DFT-r2SCAN run on Ni2P [Fm-3m] finished: shear modulus = 62.5 GPa, Young's modulus = 170 GPa, Poisson's ratio σ = 0.36, theoretical density = 7.00 g/cm^3, inverse volume compressibility = 200 GPa, Ranganathan–Ostoja-Starzewski anisotropy index = 0.71 [experiment: Ni2P (P-62m): density = 7.331 g/cm³ (x-ray)]
r²SCAN with spin–orbit coupling run on C4H8CdO6 [P21/c, #14] finished: energy separation of the spin-split valence bands = 0.00 meV, linear-in-k valence-band spin-splitting parameter = 0.00 eV Å, CB spin splitting = 0.00 meV, k-linear conduction-band spin-splitting coefficient = 0.00 eV Å
DFT-r2SCAN run on PtBaSbO6 [P312, #149] finished: Fermi-level density of states = 0.14 per eV per atom
DFT-r2SCAN run on Zn4Mg4La5 [I4/m, #87] finished: Im ε_inter at ħω = 0.5 eV = 90, Im ε_inter at ħω = 0.75 eV = 62, Im ε_inter at ħω = 1 eV = 44, Im ε_inter at ħω = 1.25 eV = 36, Im ε_inter at ħω = 1.5 eV = 26, Im ε_inter at ħω = 2 eV = 20
DFT-r2SCAN run on SrSnTeO6 [P-31c] finished: number of 5p electrons per tellurium atom in filled states = 1.2, band center ε_5p − E_VBM of occupied Te states = -4.67 eV, number of 2p electrons per oxygen atom in filled states = 5.1, band center ε_2p − E_VBM of occupied O states = -1.84 eV
DFT-r2SCAN run on β-tripotassium hexafluoroaluminate [I4/m, #87] finished: n-type DOS effective mass = 0.56 m0, effective conduction band density of states (300 K) = 1.1e+19 per cm³, energy separation to the next conduction band = 1.66 eV, density of states effective mass of holes = 35 m0, effective density of states for holes at T = 300 K = 5.1e+21 per cm³, splitting of the top two valence bands = 0.00 eV
DFT-r2SCAN run on Ru3IrO8 [Immm] finished: elastic stiffness C11 = 571 GPa, elastic stiffness C12 = 181 GPa, elastic stiffness C13 = 185 GPa, elastic stiffness C22 = 506 GPa, elastic stiffness C23 = 46.6 GPa, elastic stiffness C33 = 523 GPa
DFT-r2SCAN run on Hf3NbN [Pm-3m] finished: unscreened free-carrier plasma energy ħω_p = 4.61 eV, lowest plasmon excitation energy = 19.83 eV, plasmonic FOM (−Re ε/Im ε) at 633 nm = 0.17, solar absorptivity of the opaque material = 43 %, light transmittance τ_v of a 10 nm layer = 26 %, average imaginary part of the interband relative permittivity (800–2500 nm) = 30